DFT results

With r2SCAN, we obtain for wurtzite GaN with Sr on 12.5% of the cation sites and Ge on 12.5% of the cation sites (stress-free, one quasi-random Ga36Sr6Ge6N48 cell) (remark: not checked against measurements) an electromechanical coupling kt² of 1.3 %.

Calculations on the gas-phase dissociative electron attachment e⁻ + Si(vinyl)Cl3 → Si(vinyl)Cl2⁻ + Cl with B2GP-PLYP-D3(BJ)//ωB97X-D3(BJ) (remark: not checked against measurements) yield a thermochemical threshold energy at 0 K of 2.44 eV.